First-principles data

Ni2TaGa (Fm-3m) by DFT-r2SCAN -> reflectivity (450 nm) 44 %, reflectivity (550 nm) 48 %, reflectivity (633 nm) 40 %, reflectivity (650 nm) 38 %
ZnNiTiO(PO4)2 (Pnma, No. 62) by r2SCAN+U -> computed energy gap 3.69 eV